Computed values

FrGdMnSe3 in Cmcm was studied in r2SCAN+rVV10, where its mean Bader atomic volume of francium equals 42.3 Å³, its mean Bader atomic volume of gadolinium equals 17.4 Å³, its mean Bader atomic volume of manganese equals 14.4 Å³ and its mean Bader atomic volume of selenium equals 38.0 Å³.
Ca3Cu2Br8 in C2/m was studied in r2SCAN+rVV10 shifted to the HSE06 gap, where its n(589 nm) for E ⊥ bc equals 1.84, its refractive index at 589 nm for light polarized along c equals 1.88 and its real part of the refractive index for E ∥ b at 589 nm equals 1.88.
Ba₂AgAl₇ in P4̄m2 was studied in r2SCAN meta-GGA, where its unscreened plasma frequency equals 3.50 eV, its RMS Fermi velocity equals 5.57 ×10⁵ m/s, its resistivity–mean free path product (ρλ) equals 24.1 ×10⁻¹⁶ Ω m², its min. plasma freq. equals 2.39 eV, its maximum plasma frequency equals 3.93 eV and its resistivity scaling figure of merit ρλ for the best axis equals 19.9 ×10⁻¹⁶ Ω m².
K3SmNb2O8 in P-3m1 was studied in r2SCAN meta-GGA (remark: 4f levels left out), where its computed band gap equals 4.84 eV.
Within r2SCAN meta-GGA, potassium hexafluorotitanate in Fm3̄m is found to have an electron band mass of 23.00 m₀.
Tl₃ScS₃ in P2₁/m was studied in r2SCAN+rVV10, where its b-axis electron effective mass equals 0.24 m₀, its electron effective mass at 12° from the normal to the ab plane equals 0.26 m₀ and its electron mass 12° off the a-axis equals 0.56 m₀.
Zr₂FeIr₂CuAl₂ in P4̄m2 was studied in r2SCAN meta-GGA, where its unscreened plasma frequency equals 3.26 eV, its RMS Fermi velocity equals 3.41 ×10⁵ m/s, its resistivity–mean free path product (ρλ) equals 17.5 ×10⁻¹⁶ Ω m², its min. plasma freq. equals 3.14 eV, its maximum plasma frequency equals 3.31 eV and its resistivity scaling figure of merit ρλ for the best axis equals 16.6 ×10⁻¹⁶ Ω m².
Within r2SCAN meta-GGA, La₂PdAg₂ in Amm2 is found to have a shear modulus of 16.1 GPa, an E-modulus of 44.5 GPa, a Poisson ratio (ν) of 0.38, a crystal density of 7.88 g/cm³, an inverse volume compressibility of 62.2 GPa and an elastic anisotropy index Aᵁ of 1.2.
Within r2SCAN meta-GGA, Ni₈PtGe₂ in Immm is found to have a density of states at the Fermi level of 0.85 per eV per atom.
Within r2SCAN meta-GGA, Ca₃Pt₄As₄ in Pmmm is found to have a lightness (L*) of 70, an a* of 2, a yellowness (b*) of 3 and a C* (CIELAB color) of 4.
ZrNiAg in P4/nmm was studied in r2SCAN meta-GGA, where its average Bader charge of Zr equals 1.54 e, its average Bader charge of Ni equals -0.91 e and its average Bader charge of Ag equals -0.63 e.
Within r2SCAN meta-GGA, CaAl₃(BO₃)₄ in R32 is found to have a Vzz at the Ca nucleus of -1.29 ×10²¹ V/m², an EFG asymmetry parameter η at the Ca site of 0.00, a magnitude of e²qQ/h at the Ca site of 1.27 MHz, a maximum calcium nuclear quadrupole resonance (NQR) frequency of 0.272 MHz, a Vzz at the Al nucleus of 1.13 ×10²¹ V/m² and an EFG asymmetry parameter η at the Al site of 0.18.